Calculated properties

HSE06 on r2SCAN geometries gives an In atom (bonded to 5 O; 3.14 Å from the defect) at an O vacancy with one H 2.5 Å away (charge -1; as H on metal; the missing O was bonded to 4 In; the metals nearest to the vacant site are In at 1.9 Å, In at 2.0 Å, In at 2.0 Å, In at 2.4 Å and In at 3.7 Å) in amorphous In-Ga-Zn-O (In:Ga:Zn = 4:1:1) (remark: such values missed their lab check, which had only other elements; a learned potential made the glass; the structure isn't a minimum in HSE06; it may ionize in a larger cell; metals trap two of the electrons, and in HSE06 such forms are almost never as stable as charge +1; includes a lasting rearrangement of the glass) a quadrupole coupling C_Q of ¹¹⁵In of 247 MHz.
r2SCAN+rVV10 gives the band of the Si-O stretch of OH bonded to Si (2 modes per cell) at the reacting site after the step O-H* + Si(nPr)(OMe)3 → O-Si(nPr)(OMe)2* + MeOH on amorphous SiO$_{2}$ surface with 4.1 OH groups per nm² (1.5 nm² cell) (remark: one small patch, and a learned potential made the glass; the product may have lower forms) a mean length of the stretching bonds of 1.613 Å and a Cartesian force constant between the bond's two atoms (along the bond) of 28.1 eV/Å².
HISS predicts that Au on Si's site next to interstitial Si in diamond cubic Si in Fd-3m (net spin 0 μB at charge +1 and 1 μB at charge 0) (remark: it has rearranged away from the named sites; one charge is never the lowest (negative U); such values missed their lab check) has a relaxation energy (charge +1, from the geometry of charge 0) of 0.16 eV.
HSE06 gives Ge at the Al position in sapphire (Al$_{2}$O$_{3}$) (net spin 0 μB at charge +1 and 1 μB at charge 0) (remark: one charge is never the lowest (negative U)) a transition level above valence band (+1/0) of 5.95 eV and a transition level below conduction band (+1/0) of 2.16 eV.
HSE06-D3(BJ)//r2SCAN+rVV10 predicts that the etch step H(g) → H (on its neighbour Si), with the surface's Ge-Si parted (the first reaction of H• near the Ge-Si back bond of (*Si)2GeH2; once the site has reacted with 1 H2) on 2×1-reconstructed Si$_{0.5}$Ge$_{0.5}$(100) surface, one H per dimer atom (near the site: one Si atom starts bonded to Si at 2.36, Ge at 2.38, Ge at 2.39, Ge at 2.40 Å, 1.22 nm² cell) (remark: not checked against measurements; one random arrangement of the alloy) has a reaction energy (from the separated reactants to the product) of -0.92 eV.
DD-RSH-CAM predicts that the N interstitial in Al3 As4 In1 in P-43m, #215 (an ordered alloy) (remark: a lower state may be missing; this method missed its lab check on levels) has a zero phonon line (electron capture at charge 0) of 1.19 eV, a relaxation energy (electron capture at charge 0) of 0.48 eV, a mean phonon energy (electron capture at charge 0) of 38 meV, a lower bound on the Huang Rhys factor (electron capture at charge 0) of 12.5, a classical barrier to nonradiative capture (electron capture at charge 0) of 0.27 eV and an emission peak if radiative (electron capture at charge 0) of 0.72 eV.
B3LYP-D4/C-PCM predicts that the first intermediate in the aqueous cleavage of the Si-O bond of Si(OSiH$_{3}$)$_{2}$(OH)-OH (a cluster model of SiO$_{2}$) by water (3 further explicit waters, in pure water, associative path; at this point: adduct) has a Si-O distance (bond to the leaving group) of 1.681 Å.
ωB97X-D3(BJ) gives gaseous WCl5(NEt2) (name: pentachloro(diethylamido)tungsten) a Hirshfeld charge on the W atom of 0.58 e, a least positive Hirshfeld charge on one Cl atom of -0.18 e, a most positive Hirshfeld charge on one Cl atom of -0.12 e and a Hirshfeld charge on the diethylamido ligand of 0.11 e.
optB88-vdW//rev-vdW-DF2 predicts that SiH$_{2}$I on CoSi(100) with mixed Co/Si termination and an iPr-dad precoverage of 0.6 per nm² (1.56 nm² cell, iPr-dad: 1,4-diisopropyl-1,4-diazabutadiene) (remark: the same calculation in rev-vdW-DF2 missed its lab check on clean surfaces; the clean surface's cell may differ in width) has a change in adsorption energy from the clean surface (positive if weaker) of -0.16 eV.
PBEsol predicts that Bi/InAs(110) (single adatom, bare surface) (remark: the same calculation in r2SCAN+rVV10 missed its lab check on metal adatoms) has an adsorption energy from the free atom (negative if bound) of -2.040 eV.
RPBE//rev-vdW-DF2 predicts that SiH$_{3}$N(CH$_{3}$)$_{2}$* on Si-terminated PtSi(011) (b < a < c) at a preadsorbed Cl coverage of 6.3 nm⁻² (1.58 nm² cell) (remark: the same calculation in rev-vdW-DF2 missed its lab check on clean surfaces; it binds differently on the clean surface) has a change in adsorption energy from the clean surface (positive if weaker) of 0.61 eV.
r2SCAN+rVV10 gives a single Sn adatom at a B step (with a triangular microfacet) of Cu(111) (remark: this method missed its lab check on barriers) a hopping barrier on the upper terrace of 0.043 eV, a hopping barrier along the step's foot of 0.298 eV, a barrier for descending the step by a hop, from its upper edge of 0.559 eV, a Ehrlich-Schwoebel barrier by a hop (descent saddle less terrace saddle) of 0.510 eV, a barrier for descending the step by exchange, from its upper edge of 0.094 eV and a Ehrlich-Schwoebel barrier by exchange (descent saddle less terrace saddle) of 0.046 eV.
r²SCAN gives Ge (Fd-3m) doped with 1.56 at.% substitutional V (6.8×10²⁰ cm⁻³) (periodic array of neutral dopants, at the undoped r2SCAN lattice, no spin-orbit coupling, conduction band edge taken at L) (remark: not checked against measurements) a share of the conduction band edge on V of 0.3 % and a spin splitting of the conduction band edge (minority minus majority) of 0.007 eV.
transition-state theory on RPBE with r2SCAN+rVV10's prefactor gives Au/Ag(111) (single adatom, 3% biaxial tensile strain) (remark: not checked against measurements) a rate per path of hopping in the easiest direction (25 °C) of 4.4e+10 s⁻¹.
r²SCAN predicts that GeTe in R3m (polar rhombohedral structure, in tension along [2-1-10], other stresses relaxed) (remark: on a k-mesh that may miss the band edges; past the first instability in r2SCAN) has a calculated band gap (at 20% tensile strain) of 0.00 eV, a calculated band gap (at 22.5% tensile strain) of 0.00 eV, a calculated band gap (at 25% tensile strain) of 0.00 eV and a calculated band gap (at 27.5% tensile strain) of 0.00 eV.
DLPNO-CCSD(T)/CBS//B3LYP-D4 plus ωB97M-V/SMD solvation with no outer waters and a literature proton hydration energy predicts that the aqueous equilibrium [TaOF2(OH)2(H2O)]⁻ ⇌ [TaOF2(OH)3]²⁻ + H⁺ (remark: the same calculation in ωB97M-V/SMD missed its lab check; the method's mean absolute error on like measurements is 4.4 log units) has a pKa at 25 °C of 13.2.